Calculated properties

According to r2SCAN meta-GGA, LiCuUO4 (space group Imma) has a volume of 13 Å³/atom.
As measured, FeH (ε' (double hcp), P63/mmc) has a saturation moment per atom of 1.1 μB (0 K, approximate, x about 1). At the DFT (PBE) level, hcp FeH shows a magnetic moment of 1.0 μB/atom.
Experimentally, RbSCN (Pbcm) has a formation enthalpy of -54 kcal/mol (thiocyanate). According to DFT (PBEsol), RbSCN (space group Pmc2_1) has a formation energy of -0.4 eV/atom.
In experiments on Mn2F5 (phase not stated), the density is 3.93 g/cm³ (powder, X-ray density from the cell, X-ray diffraction). At the r²SCAN+U level, Mn2F5 (manganese fluoride) (space group C2/m) shows a density of 3.28 g/cm³.
According to r2SCAN meta-GGA, Ag2HgGeTe4 (space group I-42m) has a density of 6.42 g/cm³, an energy above competing phases of -9 meV/atom, a cohesive energy of 2.52 eV/atom and a states at Fermi level of 0.014 per eV per atom.
According to r2SCAN meta-GGA, EuZr4S5 (europium zirconium sulfide) (space group R-3m) has a volume of 19 Å³/atom.
At the DD-r²SCANH with spin-orbit coupling level, Ga2Al4O9 (space group P-3c1) shows a calculated band gap of 8.4 eV.
According to HSE06 hybrid DFT, SbOF (space group Pca2_1) has a calculated least direct gap of 4.61 eV.
In the lab, Se (P3121) shows a band gap of 1.8 eV (298 K). According to HSE06 hybrid DFT, t-Se has a calculated band gap of 1.6 eV.
According to r2SCAN meta-GGA, CsCuTiSe3 (cesium copper titanium selenide) (space group Cmcm) has a formation energy of -1.1 eV/atom.
According to r2SCAN meta-GGA, KSc2F7 (potassium scandium fluoride) (space group Cmmm) has a density of 3.12 g/cm³, an energy above competing phases of -25 meV/atom and a cohesive energy of 5.57 eV/atom.
According to r²SCAN+rVV10, ordered Cs0.5Li1.5HgS2 (space group Cmme) has a formation energy of -0.9 eV/atom.
According to r²SCAN+U, AgFePt2O6 (silver iron platinum oxide) (space group Cmmm) has a density of 9.32 g/cm³ and an energy above competing phases of 109 meV/atom.
At the r2SCAN meta-GGA level, Re2BeSi3 (rhenium beryllium silicide) (space group P4mm) shows a density of 10.48 g/cm³, a cohesive energy of 5.91 eV/atom and a states at Fermi level of 0.031 per eV per atom.
According to r²SCAN+rVV10, NdPb4Sb4 (space group P-3m1) has a density of 8.20 g/cm³ and a states at Fermi level of 0.332 per eV per atom.
At the r2SCAN meta-GGA level, La2SiN3H (space group Immm) shows a shear modulus of 95 GPa and a Young's modulus of 239 GPa.